{"compound": "non-crystalline Si-N-C (25 at.% N and 23 at.% C, balance Si, ρ = 2.590 g/cm³)", "method": "r2SCAN with HSE06's shift", "remark": "a learned potential made the glass; this method failed a lab check: refractive index", "index of refraction at 633 nm": 2.748}
{"compound": "amorphous Sb26As14Se60", "method": "r2SCAN+rVV10", "remark": "a learned potential made the glass", "volumetric mass density [g/cm3]": 4.999, "Young's modulus E [GPa]": 17.8, "average atomic coordination": 2.53, "avg. bond length [Å]": 2.576, "per-atom formation energy [eV atom⁻¹]": -0.128}
{"compound": "non-crystalline Si0.66Mg0.19P0.15O1.89", "method": "r2SCAN+rVV10", "remark": "a learned potential made the glass", "volumetric mass density [g/cm3]": 2.399, "Young's modulus E [GPa]": 64.6, "average number of nearest neighbors per cation": 4.11, "avg. bond length [Å]": 1.687, "per-atom formation energy [eV atom⁻¹]": -2.87}
{"compound": "non-crystalline Hf0.58La0.25Nb0.17O1.96", "method": "r2SCAN", "remark": "a learned potential made the glass", "zero-frequency dielectric constant": 20.9}
{"compound": "As₁₀Ge₁₇Si₁₅Te₅₈ glass", "method": "HSE06", "remark": "a learned potential made the glass", "calculated energy gap excluding band tails [eV]": 1.48}
{"compound": "non-crystalline Si0.9Sr0.1O1.9", "method": "r2SCAN", "remark": "a learned potential made the glass", "zero-frequency dielectric constant": 4.69}
{"compound": "amorphous Ge17Se57S20Te6", "method": "r2SCAN+rVV10", "remark": "a learned potential made the glass", "volumetric mass density [g/cm3]": 3.908, "Young's modulus E [GPa]": 12.6, "average atomic coordination": 2.35, "avg. bond length [Å]": 2.345, "per-atom formation energy [eV atom⁻¹]": -0.0772}
{"compound": "amorphous Ge14Se80S6", "method": "r2SCAN with HSE06's shift", "remark": "a learned potential made the glass; this method failed a lab check: Tauc gap, between like materials", "calculated Tauc gap energy E_T [eV]": 1.71}
{"compound": "non-crystalline As0.49Se0.28S0.23", "method": "r2SCAN with HSE06's shift", "remark": "a learned potential made the glass; this method failed a lab check: Tauc gap, between like materials", "calculated Tauc gap energy E_T [eV]": 1.61}
{"compound": "non-crystalline Nb0.43Ta0.3Ti0.27O2.37", "method": "r2SCAN with HSE06's shift", "remark": "a learned potential made the glass", "calculated Tauc gap energy E_T [eV]": 4.26, "index of refraction at 633 nm": 2.189}
{"compound": "non-crystalline Sb0.41Te0.35Ge0.24", "method": "r2SCAN with HSE06's shift", "remark": "a learned potential made the glass", "index of refraction at 1550 nm": 5.450}
{"compound": "non-crystalline Ti0.75Ta0.15Al0.1O2.02", "method": "r2SCAN+rVV10", "remark": "a learned potential made the glass", "volumetric mass density [g/cm3]": 4.665, "Young's modulus E [GPa]": 120, "average number of nearest neighbors per cation": 5.63, "avg. bond length [Å]": 1.945, "per-atom formation energy [eV atom⁻¹]": -3.24}